Calculated properties

Crystal & Symmetry & System & Functional & Remark & Result \\
\hline
LiAg3O2 & Ibam & ε_biax = +0.75% in the (001) plane & PET-OMAD-S (machine-learned potential) & - & energy relative to the unstrained cell 0.614 meV/atom; mean in-plane stress, positive in tension 0.961 GPa \\
SnGe3Se4 & Cm & - & rev-vdW-DF2 & - & calculated band gap 0.69 eV \\
Li8TaO6 & R-3 & - & LDA & doubtful & density of states within about 0.4 eV of the Fermi level 0.289 states/eV per atom \\
Sr2HfTiO6 & P4/mmm & +2% uniaxial strain along [100], other dimensions held & PBEsol & - & electron effective mass 0.62 m_e \\
CoNi3SiGe3 & Pm & - & optB86b-vdW & - & density of states within about 0.2 eV of the Fermi level 0.331 states/eV per atom \\
GaAlAsSb & R3m & +0.8% biaxial strain in the (0001) plane & PBE+D4 & - & energy relative to the unstrained cell 1.292 meV/atom; mean in-plane stress, positive in tension 0.980 GPa \\
KCo2In9 & P6/mmm & at 1 gigapascals & r²SCAN & - & calculated band gap 0.00 eV \\
Hf3Ru2 & P6_3/m & - & PET-MAD-S 1.6 (machine-learned potential) & - & lowest optical phonon at the zone centre (negative if imaginary) 14.62 cm⁻¹ \\